r²SCAN on HSE06 geometries predicts that Re on Ti's site in rutile TiO2 in P42/mnm (charge 0, spin 3/2, about D2h symmetry, nucleus: Ti with 6 O at 1.93 to 1.99 Å, 3.57 Å from the atom with the most spin, mean of 4 alike) (remark: hardly checked against measurements for such a metal; much of the isotropic part may be the PAW potential's error; the orbital term is left out, and may be large; in a test radical the isotropic part was over 25% off the all-electron value) has a ⁴⁷Ti isotropic hyperfine coupling constant of -1.27 MHz.

r²SCAN on HSE06 geometries gives Si on Hf's site next to Ti on Hf's site in monoclinic HfO2 in P21/c (charge -1, spin 1/2, about C1 symmetry, nucleus: Ti with 7 O at 2.01 to 2.33 Å and 1 Si at 2.83 Å, part of the defect and with the most spin) (remark: transition-metal guests' couplings missed their lab check; much of the isotropic part may be the PAW potential's error; the orbital term is left out, and may be large; in a test radical the isotropic part was over 25% off the all-electron value) a ⁴⁷Ti isotropic hyperfine coupling constant of 25.6 MHz.

r²SCAN on HSE06 geometries predicts that the complex formed by magnesium-site titanium and oxygen-site nitrogen in periclase (MgO) (charge 0, spin 1/2, about C4v symmetry, nucleus: Ti with 1 N at 1.89 Å and 5 O at 2.13 to 2.20 Å, part of the defect and with the most spin) (remark: transition-metal guests' couplings missed their lab check; much of the isotropic part may be the PAW potential's error; the orbital term is left out, and may be large; in a test radical the isotropic part was over 25% off the all-electron value) has a ⁴⁷Ti isotropic hyperfine coupling constant of 33.5 MHz.